At the DFT (PBEsol) level, Fe13Ge2 (P-1) shows a calculated density of 8.63 g cm⁻³, an E_compound − E_competing phases of 29 meV/atom and a DOS at the Fermi level of 0.78 per eV per atom.
According to DFT (r2SCAN), Zn2TiON2 (Cmc21) has a calculated density of 5.09 g cm⁻³, an E_compound − E_competing phases of 18 meV/atom and an atomization energy per atom of 4.58 eV atom⁻¹.
At the DFT (r2SCAN) level, Dy5BS4 (I4/m) shows a calculated density of 7.60 g cm⁻³, an E_compound − E_competing phases of 6 meV/atom and a DOS at the Fermi level of 0.26 per eV per atom.
At the DFT (r2SCAN) level, Nb6NaSe8 (P-3) shows a calculated density of 6.53 g cm⁻³, an E_compound − E_competing phases of 11 meV/atom, an atomization energy per atom of 5.03 eV atom⁻¹ and a DOS at the Fermi level of 0.16 per eV per atom.
At the DFT (r2SCAN) level, Al5CoFe4 (P4/mmm) shows a calculated density of 5.55 g cm⁻³, an E_compound − E_competing phases of 17 meV/atom, an atomization energy per atom of 4.42 eV atom⁻¹ and a DOS at the Fermi level of 0.26 per eV per atom.
At the r2SCAN+U level, langasite-type TaFe3Sr3Si2O14 shows a calculated density of 4.79 g cm⁻³ and an E_compound − E_competing phases of 10 meV/atom.
According to DFT (r2SCAN), Fe8MnHf3 (R3m) has a calculated density of 10.24 g cm⁻³, an E_compound − E_competing phases of -14 meV/atom, an atomization energy per atom of 5.18 eV atom⁻¹ and a DOS at the Fermi level of 0.37 per eV per atom.
According to DFT (r2SCAN), Sc2Se2S (Fddd) has a calculated density of 4.01 g cm⁻³, an E_compound − E_competing phases of 5 meV/atom and an atomization energy per atom of 5.25 eV atom⁻¹.